First-principles data

indium gallium aluminum phosphide (InGa2Al3P6) (P31m) by PBE+D3(BJ) (remark: doubtful: it includes the strain energy of another functional's geometry) -> ΔH_mix relative to GaAlP2 (P3m1) and InAlP2 (P3m1) -5.635 meV atom⁻¹